Calculations on 6H-SiC (space group P63mc) (started as P63mc (form 2)) with TPSS (remark: doubtful: it includes the strain energy of another functional's geometry) yield a total energy with respect to the R3m structure of -0.07 meV atom⁻¹.